Simulation summary

Q: What does MACE-MPA-0 (machine-learned potential) give for a neutral Fe vacancy defect (VFe) (next to 4 Fe, 7 Ni and 1 Pt) in Fe₆PtNi₅ (Cmmm, No. 65) (36-site supercell, all Δμ = 0 relative to the elemental phases)?
A: The defect formation enthalpy ΔH_f is 1.6 eV.

Task: estimate the HSE06 result for a neutral Cu vacancy defect (VCu) in Hf₂Cu₂Ga (P4/mbm, No. 127) (30-site supercell, all Δμ = 0 relative to the elemental phases) (remark: doubtful: it includes the strain energy of another functional's geometry).
Answer: defect formation enthalpy ΔH_f 1.1 eV

Task: estimate the r2SCAN result for a neutral Sr vacancy in BaSrCoWO6 (F-43m) (40-atom cell, from the pure elements) (remark: not the ground state; doubtful: the run may have ended in a false, metastable or unconverged electronic or spin state).
Answer: defect formation enthalpy ΔH_f 5.7 eV

Q: What does r2SCAN+D3(BJ)-ATM give for a neutral La vacancy in La2Ag4InGa3 (P-4m2) (30-atom cell, from the pure elements)?
A: The defect formation enthalpy ΔH_f is 4.0 eV.

Q: What does HSE06 give for a neutral As vacancy defect (VAs) (next to 3 Au and 6 Ca) in CaAuAs (P31m, No. 157) (27-site supercell, all Δμ = 0 relative to the elemental phases) (remark: doubtful: it includes the strain energy of another functional's geometry)?
A: The defect formation enthalpy ΔH_f is 2.8 eV.

Q: What does PBEsol give for a neutral Cu vacancy defect (VCu) (site 4 of 4) in MgY₃Cu₈ (Cm, No. 8) (36-site supercell, all Δμ = 0 relative to the elemental phases)?
A: The defect formation enthalpy ΔH_f is 1.3 eV.

Q: What does PBEsol+D3(BJ)-ATM give for a neutral S vacancy defect (VS) in NaCl-type NpS (32-atom supercell, S-rich conditions) (remark: doubtful: it includes the strain energy of another functional's geometry)?
A: The defect formation enthalpy ΔH_f is 5.7 eV.

Task: estimate the HSE06 result for a neutral P vacancy defect (VP) in InAl₃N₃P (Pm, No. 6) (32-site supercell, all Δμ = 0 relative to the elemental phases) (remark: doubtful: it includes the strain energy of another functional's geometry).
Answer: defect formation enthalpy ΔH_f 3.1 eV

Task: estimate the PBEsol result for a neutral In vacancy defect (VIn) (3-fold site) in In₂S (R-3m, No. 166) (24-atom supercell, In-rich conditions).
Answer: defect formation enthalpy ΔH_f 0.2 eV

Task: estimate the MACE-MPA-0 (machine-learned potential) result for a neutral interstitial Cu atom (Cuᵢ) in TlMnVCl₆ (P312, No. 149) (27-site supercell, all Δμ = 0 relative to the elemental phases).
Answer: defect formation enthalpy ΔH_f 0.7 eV

Task: estimate the r2SCAN+D3(BJ)-ATM result for a neutral Hf-on-Pt antisite defect (HfPt) (site 1 of 2) in HfPt₄Se₁₀ (P-3m1, No. 164) (45-site supercell, all Δμ = 0 relative to the elemental phases).
Answer: defect formation enthalpy ΔH_f -2.5 eV

Task: estimate the r2SCAN result for a neutral As-on-In antisite defect (AsIn) (site 5 of 6) in In₆N₄PAs (P3m1, No. 156) (36-site supercell, all Δμ = 0 relative to the elemental phases).
Answer: defect formation enthalpy ΔH_f 2.5 eV